Relaxed structures from a DFT study of the recoil ejection of Cl from the surface of initially bare Mo(100), then modified (added Cl: 2.5 per nm²)

They can include metastable forms, forms that only their symmetry keeps from distorting, and reference structures, such as a clean host or a free molecule. Many lattices were held, and may come from another functional. Learned potentials proposed many of the starting structures, and made any amorphous part.

A slab (2 Cl and 56 Mo atoms), relaxed in r2SCAN with the first 16 atoms held:
58
Lattice="8.8926 0 0 0 8.8926 0 0 0 25.5" pbc="T T F"
Mo 2.223 0 2
Mo 6.67 0 2
Mo 0 2.223 2
Mo 4.446 2.223 2
Mo 2.223 4.446 2
Mo 6.67 4.446 2
Mo 0 6.67 2
Mo 4.446 6.67 2
Mo 0 0 3.572
Mo 4.446 0 3.572
Mo 2.223 2.223 3.572
Mo 6.67 2.223 3.572
Mo 0 4.446 3.572
Mo 4.446 4.446 3.572
Mo 2.223 6.67 3.572
Mo 6.67 6.67 3.572
Mo 2.224 0.007 5.122
Mo 6.671 0.007 5.122
Mo 4.445 2.216 5.122
Mo 8.891 2.216 5.122
Mo 2.223 4.449 5.111
Mo 6.669 4.449 5.111
Mo 0 6.666 5.111
Mo 4.447 6.666 5.111
Mo 0 0 6.697
Mo 4.446 0 6.697
Mo 2.223 2.223 6.698
Mo 6.67 2.223 6.698
Mo 0 4.45 6.704
Mo 4.446 4.45 6.704
Mo 2.223 6.666 6.704
Mo 6.669 6.666 6.704
Mo 2.225 4.445 8.248
Mo 6.672 4.445 8.248
Mo 4.444 6.671 8.248
Mo 8.89 6.67 8.248
Mo 2.223 -0.001 8.263
Mo 6.67 0 8.263
Mo 0 2.224 8.263
Mo 4.446 2.224 8.263
Mo 2.228 2.258 9.849
Mo 6.674 2.258 9.849
Mo 0.003 4.456 9.84
Mo 4.449 4.456 9.84
Mo 2.22 6.66 9.84
Mo 6.666 6.66 9.84
Mo 4.442 8.858 9.849
Mo 8.888 8.858 9.849
Mo 2.211 0.289 11.271
Mo 6.657 0.289 11.271
Mo 0.012 1.934 11.271
Mo 4.458 1.934 11.271
Mo 2.143 4.729 11.355
Mo 6.589 4.729 11.355
Mo 0.08 6.387 11.355
Mo 4.526 6.387 11.355
Cl 1.112 5.56 13.471
Cl 5.559 5.561 13.471
